Within LDA, W2NbTaSi8 (P-1) is found to have a volume of 13.7 Å^3/atom.
Zr replacing Bi (next to 6 Se) in Bi2Sb2Se3Te3 (Cm) (1/6 substitution) was studied in PBE+D3(BJ), where its lattice parameter a equals 7.264 Å, its unit cell dimension b equals 4.193 Å, its cell length c equals 19.58 Å, its average nearest-neighbor distance at the 6-coordinate dopant site equals 2.744 Å and its relative change in mean atomic volume equals -0.763 %.
Cu replacing Co in CoFe7 (Im-3m) (1/4 substitution) was studied in LDA, where its lattice parameter a equals 5.517 Å, its average nearest-neighbor distance at the 8-coordinate dopant site equals 2.415 Å and its relative change in mean atomic volume equals 0.203 %.
The (11-20) surface of wurtzite MgTe (P63mc) (6.8 Å film) was studied in PBEsol, where its ionization energy equals 5.80 eV.